DFT results

α-quartz SiO2, substitutional niobium impurity at the silicon site (Nb(Si)), net spin moment: 2 μB for charge -1, 1 μB for charge -2 by DD-r2SCAN (remark: from an extrapolated curve; such values missed their lab check) → Franck–Condon shift d_FC in charge state -2, from the geometry of charge state -1 4.10 eV
corundum (Al2O3), oxygen monovacancy paired with hydrogen at an interstitial site (V(O)–H(i)), global-minimum configuration found for each charge state by HSE (remark: it may have changed its form; not checked against measurements) → CTL (-1/-3) referenced to the valence band edge, -2% in-plane biaxial strain on (001) 7.916 eV
bulk SnO2 (P42/mnm) in which Pb substitutes for 4.17 mol% of the Sn (dopant density 1.1×10²¹ cm⁻³), neutral dopants on a regular lattice, r2SCAN cell of the dopant-free crystal, SOC off by LAK on r2SCAN geometries (remark: the same calculation in HSE06 missed its lab check) → calculated doping-induced band gap change between the host-like band edges -0.139 eV
reaction Ru(tmm)* + O* → Ru* + CH2C(CH2)CH2O* on Ru(10-11), tmm: trimethylenemethane by r2SCAN+rVV10//rev-vdW-DF2 (remark: this method puts whole depositions too far uphill) → ΔE_rxn (species adsorbed separately) 1.10 eV
NO-covered Si-terminated ZrSi2(021) (c < a < b setting), in-plane cell area 0.92 nm² by harmonic free energies on r2SCAN+rVV10//rev-vdW-DF2 (remark: not checked against measurements; rough, and ignores reactions; a lower bound, as no denser layer was counted) → steady coverage at thermodynamic equilibrium under 10 Pa NO at 200 °C 10.9 per nm², steady coverage at thermodynamic equilibrium under 10 Pa NO at 300 °C 9.8 per nm², steady coverage at thermodynamic equilibrium under 10 Pa NO at 400 °C 8.7 per nm²
reaction Mo((CH3)3CN)2(N(CH3)2)2(g) + 3/2 CH3OH(g) → Mo(s) + 4 HCN(g) + 3/2 CO(g) + 8 CH4(g) by r2SCAN+rVV10//rev-vdW-DF2 (remark: this method missed its lab check, putting depositions too far uphill) → reaction energy (electronic) 5.03 eV, reaction free energy at 200 °C with each gas at 1 bar -3.60 eV, reaction free energy at 300 °C with each gas at 1 bar -5.19 eV, reaction free energy at 400 °C with each gas at 1 bar -6.76 eV
gas-phase reaction CH3CH(CH3)NCHCH3 → CH3CHNCHCH3 + CH3 by a collision-limit estimate on CCSD(T)//PBE0-D3(BJ) with Lindemann falloff (remark: not checked against measurements) → log10 of an upper bound on the rate constant in s⁻¹ at 300 °C, in 100 Pa of N2 -10.2
wurtzite GaN doped with 8.33% In on the cation sites, (0001) film, +3% biaxial strain, one Ga44In4N48 SQS, single-domain by DFT-LDA (remark: not checked against measurements) → piezoelectric coefficient e33 1.22 C/m2, piezoelectric coefficient e31 -0.20 C/m2, piezoelectric coefficient e15 -0.18 C/m2, thin-film piezoelectric stress constant e31,f (clamped) -0.53 C/m2